Simulation summary

FeSi₂ (#123), anti-site disordering, degree of long-range order 0.74 on a scale from 0 (random) to 1 (ordered), ferromagnetic initial guess by DFT (PBEsol) (remark: not fully relaxed) → shortest distance from Fe to the nearest Fe 2.32 Å, shortest distance from Fe to the nearest Si 2.14 Å, shortest distance from Si to the nearest Si 2.27 Å